First-principles data

Q: What does HSE give for tetragonal Ga2BeLa2O7 [#113]?
A: The calculated band gap is 5.50 eV.

Q: What does HSE give for monoclinic Eu(OH)2·H2O [#11]?
A: The calculated band gap is 1.74 eV.

Q: What does HSE give for tetragonal LuKCs2F6 [#87]?
A: The calculated band gap is 8.52 eV.

Task: estimate the GW (G₀W₀@r2SCAN) result for Sr2ZnSi2O7 [P-421m].
Answer: calculated band gap 7.08 eV

Q: What does HSE give for monoclinic GaBa2SbO [#11]?
A: The calculated band gap is 0.50 eV.

Task: estimate the r²SCAN result for La2Pt3Au4 [Fmmm].
Answer: calculated band gap 0.00 eV

Q: What does HSE give for monoclinic NiLiK3O4 [#15]?
A: The calculated band gap is 1.48 eV.

Task: estimate the r²SCAN result for orthorhombic Al2CoSc8 [#71].
Answer: calculated band gap 0.00 eV

Q: What does HSE give for cristobalite-type phosphorus oxynitride [#24]?
A: The calculated band gap is 6.74 eV.

Q: What does HSE give for triclinic CuC6O4N8H4 [#2]?
A: The calculated band gap is 3.93 eV.

Task: estimate the r2SCAN+rVV10 result for rhombohedral CsCmTe2 [#166].
Answer: calculated band gap 1.64 eV

Task: estimate the HSE result for monoclinic C5H3ClCuNS [#14].
Answer: calculated band gap 2.26 eV

Task: estimate the HSE result for monoclinic TlHPO3 [#14].
Answer: calculated band gap 4.49 eV

Task: estimate the HSE result for triclinic Pu3CaCs2O12 [#2].
Answer: calculated band gap 2.47 eV

Task: estimate the HSE result for triclinic C8H6CrO4 [#2].
Answer: calculated band gap 4.13 eV

Task: estimate the r²SCAN result for orthorhombic Ir6MgSc5 [#71].
Answer: calculated band gap 0.00 eV